DFT results

Compound	Symmetry	System	Functional	Remark	Result
Nb3V2N5	P-6m2, no. 187	-	DFT-HSE06	-	density of states within about 0.4 eV of the Fermi level 0.070 states/eV per atom
Li2CoGeS4	Pc	Al substituting for Co, 1 in 4	r2SCAN+rVV10	-	net spin moment of the cell 8 μB; largest spin moment on one atom 2.361 μB
InGa2AsSb2	Pm	neutral Ga vacancy (site 1 of 4), 24-atom cell, from the pure elements	AM05	doubtful: it includes the strain energy of another functional's geometry	defect formation energy 1.84 eV
CsRbCd2P2	P-3m1	(11-20) surface, 11.0 Å film	DFT (LDA)	doubtful: it includes the strain energy of another functional's geometry	surface energy 0.49 J/m²